Simulation summary

r2SCAN+rVV10 gives a free-standing (001) slab of polar orthorhombic (Pca21) Hf0.5Zr0.5O2 with 6 cation layers (polar axis c, Hf and Zr in alternate planes, 1×2 cell, with 2 × (OH⁻ added on the positive face and H⁺ added on the negative face), doped with 1 La for Hf and 1 F for O per 53 Å² cell, dopants in the middle layers) (remark: not checked against measurements; includes a lasting rearrangement of the host) an average effective coordination number of La of 7.7, an average La–ligand distance in the first coordination shell of 2.422 Å, a mean La Bader charge of 2.17 e, a ⟨CN⟩(F–cation) of 3, an average F–ligand distance in the first coordination shell of 2.310 Å and a mean F Bader charge of -0.80 e.
r2SCAN+rVV10 gives an m-ZrO2 (001) slab in vacuum (P21/c, 6 cation layers) (2×1 cell, bare, 1 La on Zr sites and 1 F on O sites per 54 Å² cell, dopants in the middle layers) (remark: not checked against measurements) an average effective coordination number of La of 7.3, an average La–ligand distance in the first coordination shell of 2.410 Å, a mean La Bader charge of 2.17 e, a ⟨CN⟩(F–cation) of 3, an average F–ligand distance in the first coordination shell of 2.290 Å and a mean F Bader charge of -0.81 e.